Calculated properties

A Zn atom (bonded to 4 O; 3.21 Å from the defect) at an O vacancy (charge 0; the missing O was bonded to 4 Zn; nearest metals Zn at 1.7 Å, Zn at 1.8 Å, Zn at 1.9 Å, Zn at 2.1 Å and Zn at 3.2 Å) in amorphous indium zinc oxide with an atomic In:Zn ratio of 1:5 was studied in DFT (r2SCAN) (remark: such values missed their lab check; a learned potential made the glass; it may ionize in a larger cell), where its electric quadrupole interaction constant C_Q(⁶⁷Zn) equals -13.8 MHz and its asymmetry parameter of the nuclear quadrupole interaction equals 0.68.
A Zn atom (bonded to 5 O at 1.91 to 2.23 Å) in amorphous gallium zinc oxide with an atomic Ga:Zn ratio of 5:1 (defect-free, melt-quenched sample 7) was studied in DFT (r2SCAN) (remark: such values missed their lab check; a learned potential made the glass), where its electric quadrupole interaction constant C_Q(⁶⁷Zn) equals 35.8 MHz and its asymmetry parameter of the nuclear quadrupole interaction equals 0.59.
A Zn atom (bonded to 4 O at 1.91 to 2.02 Å) in amorphous gallium zinc oxide with an atomic Ga:Zn ratio of 1:5 (defect-free, melt-quenched sample 3) was studied in HSE06 on r²SCAN geometries (remark: such values missed their lab check; a learned potential made the glass), where its electric quadrupole interaction constant C_Q(⁶⁷Zn) equals 13.7 MHz.
A Zn atom (bonded to 4 O; 3.82 Å from the defect) at an O vacancy (charge 0; the missing O was bonded to 2 In and 2 Zn; nearest metals In at 1.5 Å, In at 2.0 Å, Zn at 2.5 Å, Zn at 2.9 Å and Zn at 3.0 Å) in amorphous indium zinc oxide with an atomic In:Zn ratio of 1:3 was studied in DFT (r2SCAN) (remark: such values missed their lab check; a learned potential made the glass; includes a lasting rearrangement of the glass), where its electric quadrupole interaction constant C_Q(⁶⁷Zn) equals 14.9 MHz and its asymmetry parameter of the nuclear quadrupole interaction equals 0.38.